DFT results

β-Si3N4 (space group P63/m), vacancy of N, charge -2, spin 1/2, on the N site with 3 Si at a mean 1.74 Å, about Cs symmetry by HSE -> net spin on all the N atoms 0.29 electrons, net spin on all the Si atoms 0.71 electrons
disilicon dinitride oxide (space group No. 36), Ti_Si center, spin-1/2 center with charge -1 and roughly C1 symmetry by HSE -> net spin on all the N atoms 0.07 electrons, net spin on all the O atoms 0.02 electrons, net spin on all the Si atoms 0.04 electrons, net spin on all the Ti atoms 0.88 electrons